{"formula": "Cl-for-O substitution in amorphous Ga-Zn oxide with 1 Ga to every 1 Zn", "case": "at the oxygen site bound to gallium at 1.86 and 1.87 Å and to zinc at 1.93 Å before defect formation", "xc": "HSE06", "remark": "a learned potential made the glass; not checked against measurements; one site in one model; the ion has left its site, so it's more like an interstitial near a neutral vacancy", "transition level (−1/+1) below Ec [eV]": -0.29}
{"formula": "free-standing 2H-MoS2 monolayer with Pd at the Mo site", "xc": "r2SCAN+rVV10", "remark": "such values missed their lab check", "acceptor level (−1/0) below Ec [eV]": 0.40}
{"formula": "H interstitial in amorphous In-Si-O (In:Si = 14:1)", "case": "number of atoms: 152, sample index: 3", "xc": "r2SCAN", "remark": "a learned potential made the glass; not checked against measurements; the RPA puts such levels lower in energy", "E_CBM − ε(+1/-1) for the lowest-energy site at each q (hydride only at q = -1) [eV]": -1.24}
{"formula": "H interstitial in amorphous In-Ga-O (In:Ga = 1:2)", "case": "number of atoms: 180, sample index: 7", "xc": "HSE06 (relaxed in HSE06)", "remark": "a learned potential made the glass; not checked against measurements; the RPA puts such levels lower in energy", "E_CBM − ε(+1/-1) for the lowest-energy site at each q (hydride only at q = -1) [eV]": -0.73, "depth of the thermodynamic transition level ε(+1/-1) below the CBM, using the most stable site for each charge [eV]": -0.53}
{"formula": "substitutional F at the O site in a-InGaZnO with In:Ga:Zn = 1:2:1", "case": "threefold O site in the pristine host, with Ga at 1.84 Å, Zn at 1.92 Å and In at 2.10 Å", "xc": "HSE06 (relaxed in HSE06)", "remark": "a learned potential made the glass; not checked against measurements; one site in one model; one of its charges may have a lower form; includes a lasting rearrangement of the glass", "transition level (−1/+1) below Ec [eV]": -0.58}
{"formula": "interstitial H in amorphous In-Al-Zn oxide (In:Al:Zn = 3:1:2)", "case": "154-atom sample no. 5", "xc": "HSE06", "remark": "a learned potential made the glass; not checked against measurements; the RPA puts such levels lower in energy", "E_CBM − ε(+1/-1) for the lowest-energy site at each q (hydride only at q = -1) [eV]": -0.94, "depth of the thermodynamic transition level ε(+1/-1) below the CBM, using the most stable site for each charge [eV]": -0.62}